Calculated properties

[r2SCAN] monoclinic scandium tantalum niobium carbide Sc₃Ta₂NbC₆(0 1 0) surface [#12], 9.5 Å thick: near-Fermi-level density of states (DOS, window half-width ≈ 0.2 eV) = 0.168 states/eV per atom
[r2SCAN] tetragonal sodium tetrathiotantalate(1 0 0) surface [#121], 6.2 Å thick: VBM depth below vacuum = 5.66 eV
[LDA] orthorhombic Rh₆NiPt intermetallic [#65]: near-Fermi-level density of states (DOS, window half-width ≈ 0.4 eV) = 1.564 states/eV per atom, largest local magnetic moment (spin contribution) = 0.000 μB
[r2SCAN] orthorhombic MnAl₃ intermetallic [#69]: unit-cell parameter a = 5.320 Å, length of lattice vector b = 5.323 Å, lattice constant c = 7.883 Å, volumetric mass density = 4.043 g/cc, mean nearest-neighbour distance = 2.660 Å, mean bond length at the Al site for 12-fold coordination = 2.703 Å; vs observed: MnAl3 (phase not stated): density 3.896 g/cm³ (X-ray)
[PBEsol] TiCrCo2 [P4/mmm], neutral Co vacancy, 32-atom cell, from the pure elements: energy of formation = 1.62 eV
[DD-r²SCANH] MgZnO2 [C222], neutral O vacancy (site 1 of 2), 24-atom cell: calculated largest Eg near the Fermi energy = 3.882 eV, calculated occupied-unoccupied gap = 3.882 eV; vs observed: Mg0.5Zn0.5O (alloy): band gap 4.5 eV (film)
[N12-SX] monoclinic Mg₃SSe₂(0 1 0) surface [#9], 6.2 Å thick: calculated minimum vertical band gap = 3.917 eV
[r²SCAN+rVV10] monoclinic sodium chromium fluoride Na₂CrF₄(0 1 0) surface [#14], 9.4 Å thick: surface energy σ = 0.58 J/m²
[optB88-vdW] ZrPtSe2Te2 [P3m1], neutral Zr vacancy (next to 3 Se and 3 Te), 36-atom cell: near-Fermi-level density of states (DOS, window half-width ≈ 0.4 eV) = 0.342 states/eV per atom
[PBEsol] monoclinic lithium barium bismuth antimonide Li₈Ba₂Bi₃Sb [#6]: volumetric mass density = 5.140 g/cc, mean nearest-neighbour distance = 2.918 Å, unit-cell parameter a = 8.309 Å, length of lattice vector b = 4.799 Å, lattice constant c = 9.171 Å, interaxial angle β in the conventional cell = 107.6 degrees
[r²SCAN-L] Ga7Te10 [R32]: calculated largest Eg near the Fermi energy = 1.087 eV, calculated occupied-unoccupied gap = 1.087 eV
[optB88-vdW] monoclinic Ge₂Bi₃SbTe₈ [#6] (remark: doubtful: it includes the strain energy of another functional's geometry): mixing energy relative to GeBi₂Te₄ and GeSb₂Te₄ in the R3̄m structure = 0.214 meV/atom
[PBEsol] NbS [P-3m1], Mn substituting for Nb, 1 in 18: unit-cell parameter a = 3.252 Å, lattice constant c = 6.579 Å, average of the 6 shortest interatomic distances from the doping site = 2.450 Å, ΔV/V (per-atom volumes) = -0.243 %
[HSE06] D011 nickel trialuminide, Sn substituting for Ni, 1 out of 8 (remark: doubtful): substitution energy E_sub = 3.79 eV
[r2SCAN] rhombohedral magnesium lanthanum iron oxide MgLa₂FeO₆ [#148], neutral vacancy on the Fe sublattice, calculated in a cell of 40 atoms: average outward displacement of the defect's nearest neighbors = 0.159 Å, maximum host-atom displacement Δr_max = 0.448 Å
[r2SCAN] monoclinic Au₉Sn intermetallic [#12]: minimum interatomic distance = 2.880 Å